First-principles data

Calculations on La,Nb-codoped polar orthorhombic ZrO2 (Pca2₁) with 6.25% La and 6.25% Nb on the cation sites (film orientation (001), biaxial strain +2%, one Zr28La2Nb2O64 SQS, switching path: uniform, polar ↔ spacer layer swap) with GGA-PBEsol (remark: the same calculation in r2SCAN+rVV10 missed its lab check; real films switch at far lower fields) yield a homogeneous-switching coercive field from the path's steepest slope, forward of 17.3 MV/cm and an intrinsic coercive field from max. dE/dP along the path, backward switching of 23.7 MV/cm.
Calculations on polar orthorhombic ZrO2 (space group 29) with cation-site Sc at 12.5% and compensating O vacancies on 3.12% of the O sublattice ((001) thin film, in-plane biaxial strain -2%, one Zr28Sc4O62 quasirandom supercell, homogeneous ferroelectric switching with the path passing through the tetragonal polymorph) with r²SCAN (remark: the same calculation in r2SCAN+rVV10 missed its lab check; the polar phase is strongly distorted; real films switch at far lower fields) yield a homogeneous-switching coercive field from the path's steepest slope, forward of 6.8 MV/cm and an intrinsic coercive field from max. dE/dP along the path, backward switching of 5.6 MV/cm.
Calculations on polar orthorhombic (Pca21) HfO2 with Lu on 6.25% of the cation sites and compensating vacancies on 1.56% of the O sites ((001) film at 0% biaxial strain, one quasi-random Hf30Lu2O63 cell, uniform polarization reversal with oxygen crossing the cation planes, through Pbcm) with GGA-PBEsol (remark: the same calculation in r2SCAN+rVV10 missed its lab check; real films switch at far lower fields) yield a homogeneous-switching coercive field from the path's steepest slope, forward of 19.2 MV/cm and an intrinsic coercive field from max. dE/dP along the path, backward switching of 18.8 MV/cm.
With LDA, we obtain for polar orthorhombic (Pca21) HfO2 with uncompensated vacancies on 1.56% of the O sites ((001) film at 0% biaxial strain, Hf32O63 cell, uniform polarization reversal through the tetragonal structure) (remark: the same calculation in r2SCAN+rVV10 missed its lab check; real films switch at far lower fields) a homogeneous-switching coercive field from the path's steepest slope, forward of 18.9 MV/cm and an intrinsic coercive field from max. dE/dP along the path, backward switching of 18.8 MV/cm.
With LDA, we obtain for polar orthorhombic (Pca21) Hf0.5Zr0.5O2 ((101) film at +1% biaxial strain, one quasi-random Hf16Zr16O64 cell, uniform polarization reversal through the tetragonal structure) (remark: the same calculation in r2SCAN+rVV10 missed its lab check; real films switch at far lower fields) a homogeneous-switching coercive field from the path's steepest slope, forward of 13.6 MV/cm and an intrinsic coercive field from max. dE/dP along the path, backward switching of 13.7 MV/cm.
Calculations on wurtzite Al0.67Sc0.33N alloyed with Hf at 2.08% of the metal sites and C at 2.08% of the non-metal sites (cell relaxed to zero stress, single Al31Sc16HfCN47 SQS, all units switched together via the layered hexagonal phase) with r²SCAN (remark: the same calculation in r2SCAN+rVV10 missed its lab check; real films switch at far lower fields) yield a homogeneous-switching coercive field from the path's steepest slope, forward of 13.0 MV/cm and an intrinsic coercive field from max. dE/dP along the path, backward switching of 12.1 MV/cm.
Calculations on polar Pca2₁ ZrO2 with cation-site Al and anion-site H fractions of 6.25% and 3.12% respectively (unstressed, a single quasi-random Zr30Al2O62H2 supercell, uniform P reversal in which polar and spacer layers trade places) with r2SCAN+rVV10 (remark: this method missed its lab check; real films switch at far lower fields) yield a homogeneous-switching coercive field from the path's steepest slope, forward of 8.3 MV/cm and an intrinsic coercive field from max. dE/dP along the path, backward switching of 3.4 MV/cm.
Calculations on polar orthorhombic Hf0.5Zr0.5O2 (space group 29) with cation-site Sr at 3.12% and compensating O vacancies on 1.56% of the O sublattice (film orientation (111), biaxial strain +2%, one Zr16Hf15SrO63 SQS, switching path: uniform, polar ↔ spacer layer swap) with GGA-PBEsol (remark: the same calculation in r2SCAN+rVV10 missed its lab check; another path to the same state is lower; real films switch at far lower fields) yield a homogeneous-switching coercive field from the path's steepest slope, forward of 12.6 MV/cm and an intrinsic coercive field from max. dE/dP along the path, backward switching of 12.1 MV/cm.
Calculations on wurtzite-type GaN with strontium substituted on 4.17% and titanium on 4.17% of the cation sites (cell relaxed to zero stress, single Ga44Sr2Ti2N48 SQS, all units switched together via the layered hexagonal phase) with r2SCAN+rVV10 (remark: this method missed its lab check; real films switch at far lower fields) yield a homogeneous-switching coercive field from the path's steepest slope, forward of 38.5 MV/cm and an intrinsic coercive field from max. dE/dP along the path, backward switching of 38.6 MV/cm.
With LDA, we obtain for Al,W-codoped polar orthorhombic HfO2 (Pca2₁) with 6.25% Al and 3.12% W on the cation sites (unstressed, a single quasi-random Hf29Al2WO64 supercell, uniform P reversal in which polar and spacer layers trade places) (remark: the same calculation in r2SCAN+rVV10 missed its lab check; real films switch at far lower fields) a homogeneous-switching coercive field from the path's steepest slope, forward of 14.4 MV/cm and an intrinsic coercive field from max. dE/dP along the path, backward switching of 13.5 MV/cm.
With r2SCAN+rVV10, we obtain for wurtzite-type AlN with magnesium substituted on 16.7% and hafnium on 16.7% of the cation sites ((0001)-oriented film at +2% epitaxial strain, biaxial, one Al32Mg8Hf8N48 special quasirandom structure, uniform switching through the hexagonal layered (h-BN-type) phase) (remark: this method missed its lab check; real films switch at far lower fields) a homogeneous-switching coercive field from the path's steepest slope, forward of 15.5 MV/cm and an intrinsic coercive field from max. dE/dP along the path, backward switching of 14.9 MV/cm.
Calculations on Sr,Ta-codoped polar orthorhombic Hf0.5Zr0.5O2 (Pca2₁) with 6.25% Sr and 12.5% Ta on the cation sites (zero pressure, single Hf13Zr13Ta4Sr2O64 SQS realization, uniform (no nucleation or domain walls) switching through the tetragonal phase) with GGA-PBEsol (remark: the same calculation in r2SCAN+rVV10 missed its lab check; real films switch at far lower fields) yield a homogeneous-switching coercive field from the path's steepest slope, forward of 8.8 MV/cm and an intrinsic coercive field from max. dE/dP along the path, backward switching of 13.7 MV/cm.